First-principles data

Al$_7$Zr$_4$B (space group P$\bar{6}$m2) was studied in HSE06 (remark: doubtful: the cell and its end members may not have kept one structure), where its ΔE$_{mix}$ vs. P6/mmm ZrB$_2$ and P6/mmm ZrAl$_2$ equals 162.3 meV/atom.